1. D03 Ni$_{3}$Sb, compare: mixture: RPBE against the same mixture energy above the competing-phase mixture (RPBE) 43 meV/atom
2. Nd$_{3}$LuN$_{4}$ in #123, temperature: 600, doping: 20: a constant relaxation time in r2SCAN with spin-orbit coupling CRTA Seebeck coefficient α at an n-type carrier density of 10²⁰ cm⁻³ and 600 K -118 μV K⁻¹, CRTA Seebeck coefficient α at a p-type carrier density of 10²⁰ cm⁻³ and 600 K 207 μV K⁻¹